a-In–Ga–Zn–O with cation ratio In:Ga:Zn = 3:1:1, O atom (of those within 4 Å) whose 1s level changes most at an O vacancy holding one H (charge +1) / HSE06 on r²SCAN geometries (remark: such values missed their lab check; a learned potential made the glass; some sites include a lasting rearrangement of the glass) / ¹⁷O C_Q magnitude (mean of 24 sites): 3.47 MHz / 24-site minimum of the magnitude of C_Q = eQV_zz/h for O-17: 1.24 MHz / highest absolute value of C_Q(¹⁷O) across 24 sites: 5.77 MHz / ¹⁷O C_Q magnitude std. dev. (1σ, 24 sites): 1.39 MHz / mean abs(C_Q) of ¹⁷O bonded to 2 In and 2 Zn (5 sites): 3.18 MHz / size of the quadrupole coupling C_Q of ¹⁷O, mean over the 3 sites where it's bonded to 3 In: 4.79 MHz